First-principles data

low-density amorphous structure of InGaZnO₄ at 4.75 grams per cubic centimetre, O atom (neighbours Zn at 1.96 Å (which has 4 O), Zn at 2.03 Å (4 O), In at 2.08 Å (3 O), Zn at 2.22 Å (5 O); 3.09 Å from the defect) at an O vacancy holding one H (charge +1; as H on metal; the missing O was bonded to 1 In, 1 Ga and 1 Zn; nearest metals In at 2.0 Å, Zn at 2.0 Å, Ga at 3.4 Å, In at 3.6 Å and Zn at 4.1 Å); r²SCAN ΔSCF (remark: not checked against measurements; a learned potential made the glass; without the cell's charged background, about 0.2 eV higher per unit of positive charge); ΔBE(O 1s) relative to the O mean in the defect-free film 0.28 eV
amorphous Ga-Zn oxide (Ga:Zn = 5:1), O atom (neighbours Ga at 1.82 Å (which has 5 O), Ga at 1.83 Å (5 O), Zn at 1.97 Å (4 O); 2.44 Å from the defect) at an O vacancy holding two H (charge 0; as two H on metals; the missing O was bonded to 2 Ga and 2 Zn; nearest metals Zn at 1.8 Å, Ga at 2.0 Å, Ga at 2.1 Å, Zn at 2.3 Å and Ga at 3.3 Å); DFT-r2SCAN (remark: such values missed their lab check; a learned potential made the glass); ¹⁷O NMR quadrupolar coupling parameter C_Q 5.20 MHz; EFG tensor asymmetry 0.39
reaction [Ba(H₂O)₉]²⁺ + H₂PO₄⁻ ⇌ [Ba(H₂PO₄)(H₂O)₈]⁺ + H₂O in aqueous solution, ligand, in any protonation state: phosphate; PBE0-D3(BJ)/SMD//B3LYP-D4 with 12 explicit outer waters (remark: the same calculation in ωB97M-V/SMD missed its lab check; the method's mean absolute error on like measurements is 2.2 log units); decadic logarithm of the complexation constant at 25 °C 0.2
h-BN-like AlN with 16.7% Gd substitution on the cation sublattice, layers constrained to be planar, ε_xx = ε_yy = 0% referred to the wurtzite phase's (0001) plane, one SQS realization, Al₄₀Gd₈N₄₈; DFT (LDA) (remark: not checked against measurements); ΔE relative to the wurtzite film 399.2 meV per formula unit